crystal	symmetry	system	theory	net magnetization [μ_B/atom]
MnBO3	R-3c	on the lattice of YbBO3	HSEsol	0.8